Simulation summary

crystal & symmetry & system & functional & remark & mean electron effective mass [electron masses] \\
\hline
WSSe & P$\bar{3}$m1 & free-standing 2D crystal, thickness of 2 layers & r2SCAN & - & 0.58 \\
NaInS$_{2}$ & R$\bar{3}$m & - & r2SCAN & doubtful & 0.42 \\